Computed values

With r2SCAN+rVV10, we obtain for C14H12N2O8 (space group P-1) an elastic constant (C45) of 16.1 GPa, an elastic constant (C46) of 16.1 GPa and an elastic constant (C56) of 7.5 GPa.
Calculations on CoO24P6Sn2Ti3 (space group P1) with r2SCAN+U shifted to the HSE06 gap yield a refractive index at 589 nm (at 17° from b) of 1.93, a refractive index at 589 nm (at 47° from a) of 1.94 and a refractive index at 589 nm (perpendicular to the ab plane) of 1.97.